Simulation summary

tetragonal K$_2$Na$_2$OI$_2$ (I4/mmm), under biaxial strain of +2.4% in the (001) plane / GGA-PBEsol / mean atomic volume: 31.2 Å3/atom
D03 Fe$_3$Ga, 5 GPa / WC / DOS within ~0.2 eV of E$_F$: 0.833 states/eV per atom / average Fermi velocity: 2.491 10⁵ m/s / spin polarisation near the Fermi level: -32.99 % / highest spin moment of any atom: 2.367 Bohr magnetons; vs measured: Fe3Ga (Fm-3m) at ambient pressure: ordered moment 1.5 μB (for Fe, 298 K, site A)
rhombohedral RbO$_3$Br (R3m) / GGA-PBE / ε$_s$: 6.6
trigonal ordered In$_{0.5}$Ga$_{0.5}$Sb (P3m1), under biaxial strain of -3% in the (10$\bar{1}$0) plane / DFT-LDA / lowest optical phonon frequency at Γ (imaginary shown as negative): 23.19 cm-1
rhombohedral BaMgOS (R3m) / MACE-MPA-0 (machine-learned potential) / E$_{form}$: -1.92 eV per atom
orthorhombic SnSi$_{11}$ (C222), under biaxial strain of -0.75% in the (001) plane / GGA-PBEsol / mean atomic volume: 15.9 Å3/atom
monoclinic Ga$_2$HgSn (Cm) / GGA-PBEsol / mean bond length between the Ga site and its 12 nearest neighbours: 3.177 angstrom
orthorhombic Ti$_2$CdPb (Pmmm), under biaxial strain of -0.75% in the (001) plane / PET-OMAD-S (machine-learned potential) (remark: without LO-TO splitting) / highest optical phonon frequency at Γ: 221 cm-1